Computed values

Formula  Space group  Method  Result
Co3(C4O4)2(OH)2  C2/m  DFT-r2SCAN  mass per unit volume 2.21 g/cm3
Ba2RhPtN  P4/mmm, #123  r2SCAN+rVV10  density of states at the Fermi energy 0.069 per eV per atom